DFT results

Calculations on the reaction Rh(EtCp)(chd)* → Rh(chd)* + (EtCp)* on Rh(111) precovered with 10.2 H per nm² (1.57 nm² cell, chd: 1,3-cyclohexadiene) with harmonic transition-state theory on optB88-vdW//rev-vdW-DF2 (remark: the same calculation in rev-vdW-DF2 missed its lab check on clean surfaces' barriers; any barrier to entering the layer is left out; DFT didn't follow the whole path; the saddle is mainly another motion than the bond's breaking; may be too fast, as any rise to the separated fragments isn't counted) yield a log10 of the reactive sticking probability at 300 °C, assuming no blocking by the layer of 0.0.
With harmonic transition-state theory on RPBE//rev-vdW-DF2, we obtain for Mo(C<sub>6</sub>H<sub>6</sub>)<sub>2</sub>(ads) → Mo(C<sub>6</sub>H<sub>6</sub>)(ads) + C<sub>6</sub>H<sub>6</sub>(ads) on Mo(321) (remark: close to its periodic image, so may depend on the cell's size; the barrier may be too low, as DFT didn't follow the whole path; DFT didn't follow the whole path; an earlier saddle may be higher) a log10 of the reactive uptake coefficient per gas-surface collision at T = 300 °C of 0.0.
With harmonic transition-state theory on optB88-vdW//rev-vdW-DF2, we obtain for the reaction Mo((CH3)3CN)2(N(CH3)2)2* → Mo((CH3)3CN)2(N(CH3)2)* + N(CH3)2* on Si-terminated tetragonal MoSi2(112) precovered with 3.6 I per nm² (surface cell area 1.65 nm²) (remark: the same calculation in rev-vdW-DF2 missed its lab check on clean surfaces' barriers; any barrier to entering the layer is left out; no saddle was found on the path; may be too fast, as any rise to the separated fragments isn't counted) a log10 of the reactive sticking probability at 300 °C, assuming no blocking by the layer of 0.0.
Calculations on the reaction Ir(CH2CHCHCH2)(Cp)* → Ir(CH2CHCCH2)(Cp)* + H* on Ir(111) precovered with 7.4 O per nm² (surface cell area 1.61 nm²) with harmonic transition-state theory on rev-vdW-DF2 (remark: this method missed its lab check on clean surfaces' barriers; any barrier to entering the layer is left out; may be too fast, as any rise to the separated fragments isn't counted) yield a log10 of the reactive sticking probability at 300 °C, assuming no blocking by the layer of 0.0.
With harmonic transition-state theory on RPBE//rev-vdW-DF2, we obtain for the reaction Ti(CH3)2Cp2* → Ti(CH3)2(Cp)* + (Cp)* on Si-terminated C54-TiSi2(111) precovered with 8.8 Si per nm² (surface cell area 1.82 nm²) (remark: the search may have missed a lower arrangement of the layer; may be too fast, as any rise to the separated fragments isn't counted) a log10 of the reactive uptake coefficient per gas-surface collision at T = 300 °C of -20.9.
Calculations on SiCl<sub>2</sub>(ads) → SiCl(ads) + Cl(ads) on Mo<sub>3</sub>Si(110) (Si termination, O precoverage 11.8 nm⁻²) (surface cell area 1.35 nm²) with harmonic transition-state theory on optB88-vdW//rev-vdW-DF2 (remark: the same calculation in rev-vdW-DF2 missed its lab check on clean surfaces' barriers; the layer has a lower arrangement that the search missed; the saddle has no imaginary mode on a rigid slab; the surface itself rearranges; the layer rearranges into a higher form than its reference, and a lower one may exist; any barrier to entering the layer is left out) yield a log10 of the reactive sticking probability at 300 °C, assuming no blocking by the layer of 0.0.
With harmonic transition-state theory on RPBE//rev-vdW-DF2, we obtain for the reaction Ru(tmm)(CO)3* → Ru(CH2C(CH)CH2)(CO)3* + H* on Ru(10-15) precovered with 8.9 O per nm² (1.69 nm² cell, tmm: trimethylenemethane) (remark: the layer has a lower arrangement that the search missed; the layer rearranges into a higher form than its reference, and a lower one may exist; the search may have missed a lower arrangement of the layer; the barrier may be too low, as DFT didn't follow the whole path; may be too fast, as any rise to the separated fragments isn't counted) a log10 of the reactive sticking probability at 300 °C, assuming no blocking by the layer of -16.9.
Calculations on the reaction TiCl4* → TiCl3* + Cl* on Al-terminated γ-TiAl(110) precovered with 8.8 Cl per nm² (surface cell area 1.37 nm²) with harmonic transition-state theory on rev-vdW-DF2 (remark: this method missed its lab check on clean surfaces' barriers; the layer has a lower arrangement that the search missed; the surface itself rearranges; the layer rearranges into a higher form than its reference, and a lower one may exist; the search may have missed a lower arrangement of the layer; may include a further rebuilding of the surface; the layer is metastable; only an estimate, as no saddle converged; may be too fast, as any rise to the separated fragments isn't counted) yield a log10 of the reactive sticking probability at 300 °C, assuming no blocking by the layer of -22.3.
With harmonic transition-state theory on RPBE//rev-vdW-DF2, we obtain for the reaction Ru(chd)(CO)3* → Ru(cyclo[CH2CHCHCHCHCH])(CO)3* + H* on Ru/Si-terminated CsCl-type RuSi(110) (chd: 1,3-cyclohexadiene) (remark: the barrier may be too low, as DFT didn't follow the whole path; the barrier may be far too high, as the path may not begin at the reactant's lowest pose) a log10 of the reactive uptake coefficient per gas-surface collision at T = 300 °C of -15.7.
With harmonic transition-state theory on RPBE//rev-vdW-DF2, we obtain for the reaction Ni(EtCp)2* → Ni(EtCp)* + (EtCp)* on Al/Ni-terminated NiAl(110) precovered with 2.4 (EtCp) per nm² (1.64 nm² cell) (remark: the layer rearranges into a higher form than its reference, and a lower one may exist; the search may have missed a lower arrangement of the layer; DFT didn't follow the whole path; the saddle is mainly another motion than the bond's breaking; may be too fast, as any rise to the separated fragments isn't counted) a log10 of the reactive sticking probability at 300 °C, assuming no blocking by the layer of -47.8.
Calculations on the reaction SiH3CH3* → SiH2CH3* + H* on Si-terminated TaSi2(10-12) precovered with 15.7 F per nm² (1.53 nm² cell) with harmonic transition-state theory on RPBE//rev-vdW-DF2 (remark: the layer has a lower arrangement that the search missed; the surface itself rearranges; counts from the reactant's rearranged layer; the search may have missed a lower arrangement of the layer; may include a further rebuilding of the surface; any barrier to entering the layer is left out) yield a log10 of the reactive sticking probability at 300 °C, assuming no blocking by the layer of -15.8.
With harmonic transition-state theory on optB88-vdW//rev-vdW-DF2, we obtain for the dissociation of adsorbed Co(CO)<sub>4</sub> into adsorbed Co(CO)<sub>3</sub> and CO on the Co/Si-terminated CoSi(100) surface already bearing 3.4 CO per nm² (surface cell area 1.17 nm²) (remark: the same calculation in rev-vdW-DF2 missed its lab check on clean surfaces' barriers; only an estimate, as no saddle converged; may be too fast, as any rise to the separated fragments isn't counted) a log10 of the reactive sticking probability at 300 °C, assuming no blocking by the layer of 0.0.